DFT results

GGA-PBEsol gives the F_O defect (next to 2 Zr) in La4HfZr3O14 (space group R-3m) (1 in every 28 substituted) a net μ_spin per cell of 1 μ_B and a maximum site-projected spin moment of 0.216 μ_B.
HSEsol predicts that the Va_O× defect (next to 1 Nb and 2 V) in VNbO4 (space group Imm2) (24-atom host supercell) has a net μ_spin per cell of 8 μ_B and a maximum site-projected spin moment of 1.354 μ_B.